Simulation summary

NdMo2O7(001) surface in P42/mnm
functional: r2SCAN
workfunction: 6.4 eV

Fe23O32 in Cm
functional: r2SCAN+U
crystallographic density Dx: 4.96 g/cc
decomposition energy (negative if stable): 35 meV atom⁻¹

AlRuO3 in I4/mmm
functional: r2SCAN
crystallographic density Dx: 5.56 g/cc
decomposition energy (negative if stable): 304 meV atom⁻¹
crystal binding energy relative to isolated atoms: 5.57 eV per atom

Lu2Co3Ru(10-11) surface in P63/mmc
functional: r2SCAN
workfunction: 3.2 eV

Ga2HfO3 in Pc
functional: r2SCAN
total magnetic moment per atom: 0.0 μB per atom

CsAgCuF6 in C2/c
functional: r2SCAN+rVV10
G-modulus: 16 GPa
elastic modulus (E): 43 GPa

W2Tc2H3(021) surface in Pbam
functional: r2SCAN
workfunction: 4.4 eV

Mn2TcSi in I4/mmm
functional: r2SCAN
formation energy: -0.2 eV per atom

Sr5As2O2 in Pbam
functional: r2SCAN
formation energy: -2.1 eV per atom

Zn3WO5 in P1
functional: r2SCAN
decomposition energy (negative if stable): 70 meV atom⁻¹

LaTeSO6 in C2/m
functional: r2SCAN+rVV10
crystallographic density Dx: 4.87 g/cc
decomposition energy (negative if stable): 93 meV atom⁻¹
crystal binding energy relative to isolated atoms: 5.07 eV per atom

ε-GaSe
functional: r2SCAN+rVV10
energy liberated on incorporation of O2: 6.38 eV per molecule
first-step gravimetric O2 capacity: 5.4 %

CuFe2HfC2O4F12 in C2/c
functional: r2SCAN+rVV10
volume per atom: 14 Å³/atom

Sr9LaNi5O20 in Imm2
functional: r2SCAN
volume per atom: 13 Å³/atom

CrRuTe3 in P2/m
functional: r2SCAN+rVV10
total magnetic moment per atom: 0.6 μB per atom

LaOsO4 in Cmc21
functional: HSE06
volume per atom: 13 Å³/atom

NaBi2VO6 in Cc
functional: r2SCAN+rVV10
G-modulus: 22 GPa
elastic modulus (E): 59 GPa

TiIr2O6 in P-421m
functional: r2SCAN
crystallographic density Dx: 9.20 g/cc
decomposition energy (negative if stable): 47 meV atom⁻¹
crystal binding energy relative to isolated atoms: 5.69 eV per atom
DOS(EF): 0.40 per eV per atom

Co2Sb2O5 in Pmn21
functional: r2SCAN+U+rVV10
formation energy: -1.3 eV per atom

IrMo3Te5 in P-1
functional: r2SCAN+rVV10
crystallographic density Dx: 7.51 g/cc
decomposition energy (negative if stable): 48 meV atom⁻¹
crystal binding energy relative to isolated atoms: 4.50 eV per atom
DOS(EF): 0.28 per eV per atom

Cs4SnTe4(001) surface in I-42m
functional: r2SCAN+rVV10
valence band maximum below the vacuum level: 4.0 eV

CuHgF8 in P-1
functional: r2SCAN
crystallographic density Dx: 5.28 g/cc
decomposition energy (negative if stable): 124 meV atom⁻¹
crystal binding energy relative to isolated atoms: 2.22 eV per atom

Fe5Sn in P-3m1
functional: r2SCAN
bulk modulus: 147 GPa

Mg2Nb2VO8 in C2/c
functional: r2SCAN+U
volume per atom: 11 Å³/atom